Computed values

Task: estimate the evGW@r2SCAN result for ScGaAlN3 in Imm2, #44 (5 GPa).
Answer: computed smallest direct gap 4.051 eV

Task: estimate the WC result for ordered PbS0.8Te0.2 in R-3m, #166 (-1% biaxial strain parallel to (11-20)).
Answer: computed energy band gap 0.3 eV